{"formula": "Li2H2Zn2C2SeO7", "sg": "Cm", "case": "close pair", "xc": "hybrid DFT (HSE06)", "cell parameter a [angstrom]": 11.17, "b [angstrom]": 6.719, "lattice parameter c [angstrom]": 11.50, "shortest Se–Se distance [angstrom]": 3.154}